Task: estimate the RPBE result for θ-CuAl2 (112)[1-10] STGB containing W substituted for Cu (1.21 solutes per nm² of boundary) (remark: not checked against measurements; may include another fault beside the boundary; a lower structure may exist).
Answer: minimum E_seg with respect to an equivalent bulk CuAl2 site (negative if bound) -0.71 eV

Q: What does r2SCAN meta-GGA give for Co (cobalt) in P6_3/mmc (under uniaxial tension along [0001], all other stress components relaxed) (remark: not checked against measurements; this functional wrongly puts hcp cobalt above fcc, which may make its peak early; in PBEsol an instability sets in before the peak)?
A: The engineering strain at the peak of the tensile stress–strain curve is 30 %.

Q: What does r2SCAN meta-GGA give for an O atom (bonded to 1 Si at 1.69 Å and 3 Hf at 2.28 to 2.50 Å; bonded to the added Si; 4.2 Å into the monoclinic HfO2(010) from the electrode's outer plane) at Si on Hf's site (3.6 Å into the monoclinic HfO2(010) from the electrode's outer plane) in a stack of TiN(001)/m-HfO2(010)/TiN(001) (+3.7 O/nm²) (remark: one small model of the interface; includes a wider rearrangement of the stack)?
A: The ground-state net Bader charge on the oxygen atom is -1.55 e and the core-hole-induced increase in on-site electron occupation for bands within about 1 eV of EF is 0.00.

Q: What does r2SCAN meta-GGA give for an In atom (neighbours O at 2.06, 2.12, 2.20 and 2.21 Å; H at 1.79 Å; nearest metal Zn at 3.25 Å; 1.79 Å from the defect) at an O vacancy holding one H (charge +1; as H on metal; the missing O was bonded to 4 In; nearest metals In at 2.1 Å, In at 2.2 Å, In at 2.4 Å, In at 2.8 Å and Zn at 3.7 Å) in amorphous In-Zn oxide (In:Zn = 2:1) (remark: not checked against measurements; a learned potential made the glass; the structure isn't a minimum in HSE06; without the cell's charged background, about 0.2 eV higher per unit of positive charge; with the core hole its sign may differ)?
A: The initial-state In 1s core-level shift (CLS) from the mean In binding energy in the defect-free film is 0.32 eV and the In 1s binding energy shift in the initial-state approximation, relative to the same atom without the defect is 0.32 eV.

Task: estimate the r2SCAN+rVV10 result for Fe_3/CH3–Si(111) (one CH3 on each top-layer Si atom) (remark: this method missed its lab check; reactions weren't searched for, so a lower one may exist).
Answer: ΔE (surface-bond-breaking vs lowest-energy intact configuration) 2.24 eV

Task: estimate the r2SCAN meta-GGA result for complex of one oxygen vacancy and 2 fluorine atoms near the a-La2O3/a-HfO2 interface (at a depth of 0.5 Å in amorphous HfO2 from interface 1) (remark: one site in one model; the glass itself may hold the carrier; includes a wider rearrangement of the stack; involves a charge at which the stack's own anions bond to each other; its depth differs with its charge; the same calculation in HSE06 missed its lab check).
Answer: defect level (+3/+2) above EV of a-La2O3 0.30 eV and defect level (+2/0) above EV of a-La2O3 0.48 eV

Q: What does HSE06 hybrid DFT give for technetium substituting for hafnium in monoclinic hafnia in P2_1/c (charge -1, spin 1, about C1 symmetry, nucleus: O with 3 Hf at 2.12 to 2.23 Å and 1 Tc at 2.23 Å, 2.23 Å from the atom with the most spin)?
A: The PAW-sphere p spin population of the atom is 0.011 electrons.

Q: What does HSE06 on r2SCAN geometries give for an O atom (bonded to 3 Ga; 3.04 Å from the defect) at interstitial H (charge -1; as H on metal; nearest metals Ga at 1.6 Å, Ga at 1.8 Å, Ga at 2.8 Å, Ga at 2.8 Å and Ga at 3.0 Å) in a-Ga2O3 (remark: such values missed their lab check; a learned potential made the glass; usually not the lowest form at this charge; includes a lasting rearrangement of the glass)?
A: The ¹⁷O NMR quadrupolar coupling parameter C_Q is 5.03 MHz.

Task: estimate the PBE0-D3(BJ)//ωB97X-D3(BJ) result for the gas-phase ion-pair formation e⁻ + NbF5(PMe3) → NbF5⁻ + PMe3⁺ + e⁻ (remark: not checked against measurements).
Answer: thermochemical threshold at 0 K 6.95 eV

Task: estimate the RPBE result for Pt diffusion in bulk hcp Ru (remark: the same calculation in r2SCAN missed its lab check).
Answer: Arrhenius activation energy for diffusion, including any point-defect formation term 4.68 eV

Task: estimate the DD-PBE0 on HSE06 geometries result for interstitial manganese in germanium-I (at the measured lattice, charge +1, spin 2, about C3v symmetry, nucleus: Ge with 4 Ge at 2.43 to 2.51 Å and 1 Mn at 2.59 Å, 2.59 Å from the atom with the most spin, mean of 3 alike).
Answer: Voronoi atomic spin population ρ 0.030 electrons

Task: estimate the HSE06 hybrid DFT result for Os on Mg's site in MgO in Fm-3m (charge -1, spin 1/2, about D4h symmetry, nucleus: Mg with 6 O at 2.07 to 2.16 Å, 2.94 Å from the atom with the most spin, mean of 8 alike) (remark: the isotropic part lacks core polarization).
Answer: isotropic HFCC of magnesium-25 -0.62 MHz and anisotropic ²⁵Mg hyperfine coupling constant b (A∥ = a + 2b) -0.17 MHz

Task: estimate the HSE06 on r2SCAN geometries result for an O atom (bonded to 3 In and 1 Ga; to 2 In and 1 Ga without the defect; 3.37 Å from the defect) at an O vacancy with one H 3.7 Å away (charge -1; as H on metal; the missing O was bonded to 1 In, 1 Ga and 1 Zn; the metals nearest to the vacant site are In at 2.2 Å, In at 2.6 Å, Ga at 3.3 Å, Zn at 3.6 Å and Ga at 3.8 Å) in non-crystalline In–Ga–Zn oxide with [In]:[Ga]:[Zn] = 2:1:1 (remark: such values missed their lab check; a learned potential made the glass; it may ionize in a larger cell; metals trap two of the electrons, and in HSE06 such forms are almost never as stable as charge +1; includes a lasting rearrangement of the glass).
Answer: ¹⁷O NMR quadrupolar coupling parameter C_Q -3.51 MHz

Task: estimate the transition-state theory with Eckart tunneling on PW6B95-D3(BJ)//ωB97X-D3(BJ) result for the protolysis reaction TaBr5(g) + (CH3)2NNH2(g) → Ta(CH3N(CH3)NH)Br4(g) + HBr(g) (remark: the same calculation in ωB97M-V missed its lab check on rates; overstated, as the saddle lies below the reactants).
Answer: log10 of the bimolecular rate constant in cm³/(molecule·s) at 100 °C (high-pressure limit) -15.1, log10 of the bimolecular rate constant in cm³/(molecule·s) at 200 °C (high-pressure limit) -15.2, log10 of the bimolecular rate constant in cm³/(molecule·s) at 300 °C (high-pressure limit) -15.2 and log10 of the bimolecular rate constant in cm³/(molecule·s) at 400 °C (high-pressure limit) -15.2

Task: estimate the HSE06 on r2SCAN geometries result for an In atom (bonded to 5 O at 2.09 to 2.20 Å) in amorphous indium zinc oxide with an atomic In:Zn ratio of 5:1 (quenched structure 5, no defects) (remark: such values missed their lab check, which had only other elements; a learned potential made the glass).
Answer: quadrupole coupling constant C_Q of ¹¹⁵In 108 MHz

Q: What does r2SCAN meta-GGA give for an O atom (bonded to 2 In and 1 Ga; 3.55 Å from the defect) at an O vacancy holding one H (charge +1; as H on metal; the missing O was bonded to 2 In and 1 Ga; nearest metals Ga at 2.0 Å, In at 2.1 Å, In at 2.2 Å, In at 3.4 Å and In at 3.6 Å) in amorphous indium gallium oxide with an atomic In:Ga ratio of 2:1 (remark: not checked against measurements; a learned potential made the glass; includes a lasting rearrangement of the glass; without the cell's charged background, about 0.2 eV higher per unit of positive charge; with the core hole its sign may differ)?
A: The initial-state O 1s core-level shift (CLS) from the mean O binding energy in the defect-free film is -0.02 eV and the O 1s binding energy shift in the initial-state approximation, relative to the same atom without the defect is 0.08 eV.